DFT results

According to DSH, CsLaPbF6 (space group P3) has a calculated width of the largest electronic gap close to E_F of 8.686 eV and a calculated E_gap (HOMO-LUMO) of 8.686 eV.